DFT results

Task: estimate the r2SCAN with HSE06's shift result for Se40Te36Ge24 glass (remark: a learned potential made the glass; this method failed a lab check: Tauc gap, between like materials).
Answer: theoretical band gap energy by the Tauc method 1.039 eV